With optB88-vdW//r²SCAN+rVV10, we obtain for the reaction O-H* + Si(nPr)Cl3 → O-Si(nPr)Cl2* + HCl (Si(nPr)Cl3 = trichloro(propyl)silane) on amorphous HfO2 with 6.7 OH per nm² (1.19 nm² cell) (remark: not checked against measurements; one patch of a glass that a learned potential made; other bonds change too) a reaction energy from the separated reactants to the adsorbed products of -1.22 eV, an overall energy change of reaction from isolated reactants to isolated products of -0.90 eV and an energy cost of desorbing the volatile by-product of 0.32 eV.
Calculations on the reaction Mn(EtCp)2 → C14H17Mn* + H* (by C-H scission, on the surface's metal atoms; Mn(EtCp)2 = bis(ethylcyclopentadienyl)manganese) on bare TiN(100) slab (surface cell area 1.16 nm²) with RPBE//r²SCAN+rVV10 (remark: not checked against measurements; the gas's spin state is unsure; the product is barely a minimum) yield a reaction energy from the separated reactants to the adsorbed products of 0.52 eV.
With HSE06-D3(BJ)//r²SCAN+rVV10, we obtain for the reaction Mo(PhEt)2 → Mo(PhEt)* + PhEt (Mo(PhEt)2 = bis(ethylbenzene)molybdenum) on α-cristobalite SiO2(101) surface with 4.9 Cl atoms per nm² (surface cell area 1.63 nm²) (remark: not checked against measurements) an overall energy change of reaction from isolated reactants to isolated products of 2.14 eV.